Computed values

Crystal  Symmetry  System  Method  Remark  Result
TaW7  Pm-3  -  vdW-DF-cx  -  electronic density of states near the Fermi level (within about 0.4 eV) 0.558 states/eV per atom
NiAs-type TiSe  P63/mmc  copper incorporated on the titanium sublattice (CuTi), 1 in 18  DFT (PBEsol)  -  electronic density of states near the Fermi level (within about 0.4 eV) 0.682 states/eV per atom
Ca8Pd3Au3Zn2  Fmm2  -  DFT (r2SCAN)  -  electronic density of states near the Fermi level (within about 0.4 eV) 0.470 states/eV per atom; excess enthalpy over a mechanical mixture of Pmm2 Ca4Au3Zn and Pmm2 Ca4Pd3Zn -10.48 meV per atom
YAuSi  P63mc  zirconium incorporated on the yttrium sublattice (ZrY), 1 in 8  hybrid DFT (HSE06)  -  electronic density of states near the Fermi level (within about 0.4 eV) 0.350 states/eV per atom
La3Pt2In3  P-62m  neutral vacant lanthanum site (VLa), 24-atom cell  HISS  -  electronic density of states near the Fermi level (within about 0.4 eV) 0.551 states/eV per atom
Mo5CuAl2  P-4m2  neutral vacant molybdenum site (VMo) (next to 4 Al, 2 Cu and 8 Mo), 32-atom cell  hybrid DFT (HSE06)  -  electronic density of states near the Fermi level (within about 0.4 eV) 0.430 states/eV per atom
Ta2Mo2CN3  P3m1  neutral vacant molybdenum site (VMo) (next to 6 N), 32-atom cell  MS2  -  electronic density of states near the Fermi level (within about 0.4 eV) 0.276 states/eV per atom
anti-CdI2-type Ti2O  P-3m1  tungsten incorporated on the titanium sublattice (WTi), 1 in 18  AM05  -  electronic density of states near the Fermi level (within about 0.4 eV) 0.476 states/eV per atom
GeSi8C3  Pmm2  neutral vacant silicon site (VSi) (site 2 of 5), 48-atom cell  TM  -  electronic density of states near the Fermi level (within about 0.4 eV) 0.180 states/eV per atom
Y2PdGa  Fm-3m  La substituting for Y, 1 in 16  SG4  -  electronic density of states near the Fermi level (within about 0.4 eV) 0.692 states/eV per atom
La2Pd6Ga  C2/m  -  DFT (PBEsol)  -  electronic density of states near the Fermi level (within about 0.4 eV) 0.383 states/eV per atom
AgTlO2  R-3m  gold incorporated on the silver sublattice (AuAg), 6.25% Au  v2-sregTM  doubtful  electronic density of states near the Fermi level (within about 0.4 eV) 0.263 states/eV per atom
Ca4AuGa3  Pmm2  silver incorporated on the gold sublattice (AgAu), 1 in 4  hybrid DFT (HSE06)  -  electronic density of states near the Fermi level (within about 0.4 eV) 0.498 states/eV per atom
Ca4Pt8Al5GaSi2  C2  close pair  DFT (PBEsol)  -  electronic density of states near the Fermi level (within about 0.4 eV) 0.457 states/eV per atom; energy change ΔE on forming the pair from isolated defects 0.003 eV
CoPdNi2  I-4m2  neutral antisite nickel on the cobalt sublattice (NiCo), 32-atom cell  hybrid DFT (HSE06)  doubtful: the cells may be in different spin or electronic states, so their differences needn't come from the stated change  electronic density of states near the Fermi level (within about 0.4 eV) 0.345 states/eV per atom; spin polarisation near the Fermi level -47.86 %; total spin moment per cell 31.84 μ_B; maximum local spin moment 2.374 μ_B
SrAgO2  P4/mmm  neutral interstitial hydrogen atom (H_i), 32-atom cell  hybrid DFT (HSE06)  -  electronic density of states near the Fermi level (within about 0.4 eV) 0.098 states/eV per atom
Cu3Au-type TiPt3  -  -  rev-vdW-DF2  -  electronic density of states near the Fermi level (within about 0.4 eV) 0.784 states/eV per atom
Sr2CaAl9  R-3m  barium incorporated on the strontium sublattice (BaSr), 1 in 8  TM  -  electronic density of states near the Fermi level (within about 0.4 eV) 0.408 states/eV per atom
Y2Sc2CdIn11  Cm  far pair  DFT (r2SCAN)  -  electronic density of states near the Fermi level (within about 0.4 eV) 0.399 states/eV per atom
PdCu2In  P4/mmm  neutral Pd-on-In antisite, 32-atom cell  DFT (r2SCAN)  -  electronic density of states near the Fermi level (within about 0.4 eV) 0.323 states/eV per atom
SnSi6C2Ge5  R3m  -  DFT (PBEsol)  -  electronic density of states near the Fermi level (within about 0.4 eV) 0.091 states/eV per atom
ZrAgSi2  P4/nmm  -  SOGGA  -  electronic density of states near the Fermi level (within about 0.4 eV) 0.414 states/eV per atom
Mg2MoPd9  P4/mmm  -  optPBE-vdW  -  electronic density of states near the Fermi level (within about 0.4 eV) 0.789 states/eV per atom
Ti2MnF9  P-3m1  -  DFT (PBEsol)  -  electronic density of states near the Fermi level (within about 0.4 eV) 0.434 states/eV per atom; spin polarisation near the Fermi level 72.34 %; maximum local spin moment 4.292 μ_B
La2AsSe  I41/amd  antimony incorporated on the arsenic sublattice (SbAs), 1 in 8  MS1  -  electronic density of states near the Fermi level (within about 0.4 eV) 0.406 states/eV per atom
Hf2MoPd  Fm-3m  -  DFT (PBEsol)  -  electronic density of states near the Fermi level (within about 0.4 eV) 0.493 states/eV per atom
MnPd2Ga  P4/mmm  neutral antisite palladium on the manganese sublattice (PdMn), 32-atom cell  hybrid DFT (HSE06)  -  electronic density of states near the Fermi level (within about 0.4 eV) 0.259 states/eV per atom; spin polarisation near the Fermi level -12.29 %; total spin moment per cell 32.33 μ_B; maximum local spin moment 4.407 μ_B
ScPt5Pd2  C2/m  gold incorporated on the platinum sublattice (AuPt) (next to 8 Pt and 4 Sc), 1 in 20  HSE12s  -  electronic density of states near the Fermi level (within about 0.4 eV) 0.683 states/eV per atom
Mn2Ga2Ge  P-3m1  -  DFT (r2SCAN)  -  electronic density of states near the Fermi level (within about 0.4 eV) 0.549 states/eV per atom; spin polarisation near the Fermi level -47.02 %; maximum local spin moment 2.720 μ_B
Ba2PdZn4Ge3  C222  copper incorporated on the zinc sublattice (CuZn) (site 3 of 3), 1 in 12  DFT (PBEsol)  -  electronic density of states near the Fermi level (within about 0.4 eV) 0.297 states/eV per atom
TiMoS2Se2  P3m1  neutral interstitial fluorine atom (F_i), 24-atom cell  HSE06+D3(BJ)  doubtful: the cell, or its vacuum, may be too small for this result  electronic density of states near the Fermi level (within about 0.4 eV) 0.137 states/eV per atom
B2 CoFe  -  lead incorporated on the iron sublattice (PbFe), 1 in 16  DFT (r2SCAN)  -  electronic density of states near the Fermi level (within about 0.4 eV) 0.413 states/eV per atom; spin polarisation near the Fermi level -36.95 %; total spin moment per cell 73.86 μ_B; maximum local spin moment 3.136 μ_B